DFT results

monoclinic ZrO$_{2}$ (P2$_{1}$/c), complex of an O-site vacancy and Cl replacing O (VO–ClO), charge +2, spin 1/2, on the O site with 3 Zr at a mean 2.09 Å and the O site with 3 Zr at a mean 2.09 Å, about C1 symmetry, nucleus: Cl with 4 Zr at 2.43 to 3.01 Å and 4 O at 2.70 to 2.77 Å, part of the defect, 3.88 Å from the atom with the most spin by PBEsol on HSE06 geometries => ³⁵Cl nuclear quadrupole coupling constant e²qQ/h 13.6 MHz, ∫(ρ↑ − ρ↓) dV over the atom's Voronoi cell 0.073 electrons
4H-SiC (P63mc), Al on Si's site next to Cl on C's site, 4H polytype, charge +1, spin 1/2, on the hexagonal site of C and the hexagonal site of Si, about Cs symmetry, nucleus: Cl with 3 Si at 2.24 to 2.48 Å and 1 Al at 2.30 Å, part of the defect, 2.48 Å from the atom with the most spin by DD-PBE0 on HSE06 geometries => ³⁵Cl nuclear quadrupole coupling constant e²qQ/h 12.2 MHz, ∫(ρ↑ − ρ↓) dV over the atom's Voronoi cell 0.021 electrons